Computed values

FrIBrCl [R3m, rhombohedral], Te dopant on an I site (Te_{I}), sublattice concentration 1/8 / PBE0 (remark: doubtful) / theoretical widest band gap in the vicinity of the Fermi level 1.766 eV / theoretical HOMO-LUMO energy gap ΔEHL 1.766 eV
2H-tungsten(IV) sulfide, Au dopant on a W site (Au_{W}), sublattice concentration 1/8 / OFR2 (remark: doubtful) / total magnetization of the cell 1 Bohr magnetons
CaNi3Sb2 [C2/m], (100) surface, 7.1 Å film / HSE06 hybrid DFT / density of states within about 0.2 eV of the Fermi energy 0.576 states/eV per atom
Ti7TaC4 [R3m, rhombohedral], neutral C vacancy (V_{C}) (next to 6 Ti), 24 atoms per supercell / HSE06 hybrid DFT / density of states within about 0.4 eV of the Fermi energy 0.483 states/eV per atom
LiBi4Nb3O14 [C2/c, monoclinic], neutral O vacancy (V_{O}) (site 3 of 7), 44 atoms per supercell / GW (G0W0 from r²SCAN) / theoretical HOMO-LUMO energy gap ΔEHL 2.194 eV
La2PSe [C2/c, monoclinic] / PET-OMAD-S (machine-learned potential) / V/N 27.2 Å³/atom
TiHf2S6 [P-31m], sheet, 1 layer / r²SCAN+rVV10 / average nearest-neighbor distance ⟨dNN⟩ 2.466 Å / thickness between the outermost atoms 2.849 Å / lattice constant a 6.166 Å
Gd2Si2O7 (gadolinium disilicate) [P2_1/c, monoclinic] / HISS / theoretical bandgap energy 7.33 eV
2H-ScCuO2 [P6_3/mmc, hexagonal] / HSE06 hybrid DFT / theoretical widest band gap in the vicinity of the Fermi level 3.718 eV / theoretical HOMO-LUMO energy gap ΔEHL 3.718 eV; vs measured: ScCuO2 (phase not stated): optical gap = 3.3 eV
Ir4Rh6NiPt3 [P1] / DFT-LDA (remark: doubtful: it includes the strain energy of another functional's geometry) / formation energy referenced to the C2/m phases of Ir2Rh3Pt2 and Ir2Rh3Ni2 3.253 meV per atom
V3GaC2 [P6_3/mmc, hexagonal], Ge dopant on a Ga site (Ge_{Ga}), sublattice concentration 1/8 / GGA-PBEsol / density of states within about 0.4 eV of the Fermi energy 0.548 states/eV per atom
ordered In0.375Ga0.25Al0.375As [P222, orthorhombic], neutral In vacancy (V_{In}) (site 2 of 3), 32 atoms per supercell / r2SCAN meta-GGA / mean outward relaxation of the nearest neighbours around the defect -0.226 Å / maximum host-atom displacement 0.226 Å
BaInSnH [P3m1, trigonal] / GGA-PBEsol / GH 28.02 GPa / polycrystalline Young's modulus (Hill) 67.40 GPa / elastic stiffness coefficient c11 99.09 GPa / elastic stiffness coefficient c12 25.97 GPa
A15 V3Ge [Pm-3n, cubic], Be dopant on a Ge site (Be_{Ge}), sublattice concentration 1/8 / r2SCAN meta-GGA / lattice constant a 4.721 Å / doped-site bond distance d_avg, averaged over the 12 nearest neighbours 2.587 Å / volume change per atom -0.952 %
Sr3Al2Sn4 [C2/m], (010) surface, 4.5 Å film / GGA-PBEsol / work function φ 3.64 eV
Ca2Rh [I4/mcm], (101) surface, 6.9 Å film / HSE06 hybrid DFT / density of states within about 0.2 eV of the Fermi energy 0.647 states/eV per atom